Calculated properties

initially clean AlN(10-10) with 2.2 adsorbed HF molecules per nm², 0.93 nm² slab cell by rev-vdW-DF2//r2SCAN+rVV10 -> shift of the vacuum level from the unmodified surface (against the potential deep in the slab) 0.77 eV
reconstructed clean β-Si3N4(0001) surface after replacement of 4.0 N atoms per nm² with 3 F each, 1.50 nm² slab cell by r2SCAN+rVV10 (remark: a rebuilt layer, which a real surface needn't reach) -> shift of the vacuum level from the unmodified surface (against the potential deep in the slab) 1.12 eV
hydroxylated monoclinic HfO2(-111), with 2.3 terminal OH and 2.3 bridging OH per nm², after replacing 4.6 OH per nm² by Cl, 1.31 nm² cell by rev-vdW-DF2//r2SCAN+rVV10 -> shift of the vacuum level from the unmodified surface (against the potential deep in the slab) 1.00 eV
initially unpassivated, dimerized silicon (100) in the buckled p(2×2) structure, after taking up 3.4 HCl per nm² by adsorption, 1.18 nm² slab cell by r2SCAN+rVV10 (remark: this method missed its lab check on level shifts) -> shift of the vacuum level from the unmodified surface (against the potential deep in the slab) 0.28 eV
reconstructed, initially clean β-Ga2O3(010) surface with 20.4 adsorbed H atoms per nm², 1.37 nm² slab cell by RPBE//r2SCAN+rVV10 (remark: a rebuilt layer, which a real surface needn't reach) -> shift of the vacuum level from the unmodified surface (against the potential deep in the slab) -1.24 eV
hydroxylated α-Al2O3(0001) with 15.3 bridging OH/nm², after substitution of 0.7 OH/nm² by Cl, 1.37 nm² slab cell by r2SCAN+rVV10 -> shift of the vacuum level from the unmodified surface (against the potential deep in the slab) 0.57 eV
initially bare anatase TiO2(101), after adsorbing 0.9 HCl per nm², 1.16 nm² cell by HSE06//r2SCAN+rVV10 -> shift of the vacuum level from the unmodified surface (against the potential deep in the slab) 0.31 eV
hydroxylated wurtzite ZnO(0001), with 5.6 bridging OH per nm², after adsorbing 7.4 HCl per nm², 1.08 nm² cell by RPBE//r2SCAN+rVV10 (remark: a rebuilt layer, which a real surface needn't reach; the polar slab has an unscreened field) -> shift of the vacuum level from the unmodified surface (against the potential deep in the slab) 2.48 eV
initially clean diamond(100)-(2×1) with symmetric dimers after adsorption of 23.7 H atoms per nm², 1.01 nm² slab cell by HSE06//r2SCAN+rVV10 (remark: a rebuilt layer, which a real surface needn't reach; r2SCAN+rVV10 missed its lab check on level shifts; r2SCAN+rVV10's magnetism here may be an artefact) -> shift of the vacuum level from the unmodified surface (against the potential deep in the slab) -2.81 eV
GaN(0001) with every outermost Ga singly capped (OH:H2O = 3:1), after adsorptive uptake of 3.8 HCl nm⁻², 1.05 nm² slab cell by r2SCAN+rVV10 (remark: a rebuilt layer, which a real surface needn't reach; the polar slab has an unscreened field; the starting surface has a lower form) -> shift of the vacuum level from the unmodified surface (against the potential deep in the slab) 1.57 eV
hydroxylated MgO(111) surface (13.1 bridging OH per nm²) after adsorption of 2.2 HF per nm², 0.92 nm² slab cell by r2SCAN+rVV10 (remark: a rebuilt layer, which a real surface needn't reach) -> shift of the vacuum level from the unmodified surface (against the potential deep in the slab) 1.27 eV
Ge(111), with one H on each top Ge atom, after replacing 7.2 H per nm² by I, 1.25 nm² cell by rev-vdW-DF2//r2SCAN+rVV10 (remark: r2SCAN+rVV10 missed its lab check on level shifts) -> shift of the vacuum level from the unmodified surface (against the potential deep in the slab) 0.66 eV
initially bare α-quartz SiO2(0001), closed by siloxane bridges, after adsorbing 2.8 HF per nm², 1.44 nm² cell by RPBE//r2SCAN+rVV10 (remark: a rebuilt layer, which a real surface needn't reach) -> shift of the vacuum level from the unmodified surface (against the potential deep in the slab) 0.12 eV
Cl-substituted rutile SnO2(110) (initially bare, 4.7 O/nm² replaced, 2 Cl per O), 1.29 nm² slab cell by HSE06//r2SCAN+rVV10 (remark: sensitive to the slab's thickness) -> shift of the vacuum level from the unmodified surface (against the potential deep in the slab) 0.32 eV
a rearranged form of amorphous InGaZnO4 with OH, after replacing 6.9 OH per nm² by Br, 1.16 nm² cell by RPBE//r2SCAN+rVV10 (remark: a rebuilt layer, which a real surface needn't reach; one patch of a glass that a learned potential made) -> shift of the vacuum level from the unmodified surface (against the potential deep in the slab) 1.23 eV
hydroxylated monoclinic ZrO2(-111), with 4.5 bridging OH per nm², after replacing 4.5 OH per nm² by Br, 1.33 nm² cell by r2SCAN+rVV10 -> shift of the vacuum level from the unmodified surface (against the potential deep in the slab) 1.67 eV